Computed values

HSE06 ΔSCF on r²SCAN+rVV10 geometries run on amorphous SiO2 with a surface fluorine density of 4.1 nm⁻², Mo atom (in C8H24MoN4; bonded to 4 N, and to 2 O of the surface) of reacted Mo(NMe2)4 (inserted into a surface Si-O bond), coverage 0.69 per nm² (remark: its lab check passed, but had no case like this; one small patch, and a learned potential made the glass; the surface is metastable, as it has a lower form; its calibration, in a metal, may not carry over; other products may be lower; less sure for a transition metal in a compound) finished: Mo 3d5/2 BE (vs. E_vac of the adsorbate-free surface, one-point calibration to experiment) = 234.66 eV
r²SCAN ΔSCF run on Mo(110)/amorphous SiO2/Mo(110) with an excess of 1.8 O atoms nm⁻², Mo atom (bonded to 1 N at 2.14 Å, 8 Mo at 2.58 to 3.19 Å and 1 Si at 2.58 Å; bonded to the added N; in the electrode's outer plane) at N on O's site (1.5 Å outside the electrode's outer plane) in a stack (remark: atoms' shifts narrowly missed their lab check; one small model of the interface; the stack has a lower, rebuilt form) finished: Mo 3d5/2 BE (vs. EF, calibrated to one measured line) = 227.85 eV, Mo 3d XPS peak shift on the binding-energy scale, measured from the mean position inside the defect-free electrode = -0.22 eV
RPBE ΔSCF on r²SCAN+rVV10 geometries run on Mo(110) slab with a p(2×1) array of O adatoms in threefold-coordinated hollows (½ monolayer), surface Mo atom (bonded to 2 O and 10 Mo, and to C of the adsorbate; 1.1 Å below the adsorbate-free surface's top heavy atom) beside the adsorbed product of the step InMe3 → InMe2* + Me*, coverage 0.89 per nm² (remark: its lab check passed, but had no case like this; the product may have lower forms) finished: Mo 3d5/2 binding energy (referenced to the Fermi level, calibrated to one measured line) = 228.31 eV, Mo 3d5/2 core-level shift with respect to the substrate line = 0.41 eV
RPBE ΔSCF on r²SCAN+rVV10 geometries run on structurally distorted (100)-oriented cubic TaN with a bare surface, Mo atom (in ClMoO2; bonded to 2 O and Cl, and to N and Ta of the surface) of the adsorbed product of the step MoO2Cl2 → MoO2Cl* + Cl*, coverage 0.65 per nm² (remark: its lab check passed, but had no case like this; the thin slab distorts; the surface is metastable, as it has a lower form; the program warned about the relaxation's electronic state; the slab is probably too thin, so it may be 0.4 eV off; its calibration, in a metal, may not carry over; the product may have lower forms; less sure for a transition metal in a compound) finished: Mo 3d5/2 binding energy (referenced to the Fermi level, calibrated to one measured line) = 228.49 eV